Simulation summary

clean Mo(110), MoO2Cl2 adsorbed on a full inhibitor layer of trichloro(propyl)silane (bound by Si(nPr)Cl3 → SiC3H7* + 3 Cl*; 2.0 per nm²), less one molecule per cell,, 1.54 nm² supercell | r2SCAN+rVV10 (remark: the inhibitors move aside, over an unknown barrier; the reference layer relaxed to a lower form) | shortest O–Mo distance between the molecule and the surface (O in the molecule, Mo in the surface): 2.05 Å | shortest Mo–Mo distance between the molecule and the surface: 2.55 Å | h(Mo) of the precursor above the uppermost heavy atom of the unperturbed layer: -2.3 Å | Bader net charge of the adsorbate: -2.25 e